{"compound": "the gas-phase reaction [La(OEt)3]2 → 2 La(OEt)3", "method": "ωB97M-V//PBE0-D3(BJ)", "remark": "not checked against measurements", "heat of dissociation at 298 K [kJ/mol]": 224.7, "ΔG_rxn at 298 K and 1 bar [kJ/mol]": 152, "ΔG_rxn at 500 K and 1 bar [kJ/mol]": 100, "ΔG_rxn at 700 K and 1 bar [kJ/mol]": 49}
{"compound": "β-silicon nitride", "system": "substitutional Hg on the Si site (HgSi), ground-state configuration in each charge state", "method": "HSE06", "remark": "not checked against measurements", "lowest eigenvalue of the elastic dipole tensor in charge state -2, with the Fermi level at the VBM (positive for lattice expansion) [eV]": 20.9, "intermediate principal value of the force dipole tensor (elastic dipole, positive for dilation of the crystal) in the -2 charge state, EF at the valence band top [eV]": 31.3, "maximum principal elastic dipole, charge -2, EF − E_VBM = 0 (positive for expansion) [eV]": 31.5}
{"compound": "amorphous Ga-Zn mixed oxide with a molar Ga-to-Zn ratio of 1:1", "system": "O atom (bonded to 2 Ga and 1 Zn; 2.57 Å from the defect) at an O vacancy (charge 0; the missing O was bonded to 2 Ga and 2 Zn; nearest metals Zn at 1.7 Å, Ga at 1.8 Å, Ga at 1.8 Å, Zn at 2.6 Å and Zn at 3.1 Å)", "method": "LAK on r²SCAN geometries", "remark": "such values missed their lab check; a learned potential made the glass", "oxygen-17 quadrupolar coupling C_Q [MHz]": 5.58}
{"compound": "the gas-phase dissociative electron attachment e⁻ + YHEt2 → YHEt + C2H5⁻", "method": "CCSD(T)//ωB97X-D3(BJ)", "remark": "not checked against measurements", "thermochemical threshold at 0 K [eV]": 3.11}